Computed values

La2VAl3 (space group R-3m, No. 166) by r2SCAN → highest magnetic moment on any atom 2.64 μ_B, Js 0.00 T, abs((N_↑ − N_↓)/(N_↑ + N_↓)) at EF 0.00 %, energy by which FM order is favored over the best competing order -247.2 meV per magnetic atom
NbRuWTe6 (space group P2_1, No. 4) by r2SCAN+rVV10 → formation energy -0.31 eV/atom
Zr2VMn3 (space group P6_3/mmc, No. 194), double counting: fixed, kelvin: 600 by PBEsol+DMFT at 600 K with a fixed double counting, paramagnetic → PM-state E_gap (DMFT) 0.0 eV, DMFT mass enhancement 1/Z 2.20, DMFT-calculated electronic heat capacity coefficient per f.u. 52.7 mJ/(mol K²), largest long-time local moment (z component, paramagnetic DMFT) 1.20 μ_B, largest instantaneous local magnetic moment along one axis from DMFT 2.47 μ_B
CuVF4 (space group P-1, No. 2) by r2SCAN+U → crystallographic density Dx 4.07 g/cc, energy relative to competing phases 46 meV atom⁻¹
BaWCu2 (space group P-3m1, No. 164) by r2SCAN (remark: the magnetic order is undecided) → total magnetic moment per atom 0.00 μB/atom
Cs9MgAs8Cl7 (space group P-42m, No. 111), (001) facet by r2SCAN+rVV10 (remark: perhaps lowered by a distortion) → surface energy γ 0.38 J m-2
K2Cu2TiTe4 (space group P42/mcm) by r2SCAN → formation energy -0.83 eV/atom
Co2ZnSi (space group P4/mmm), (110) surface by r2SCAN → surface energy γ 1.99 J m-2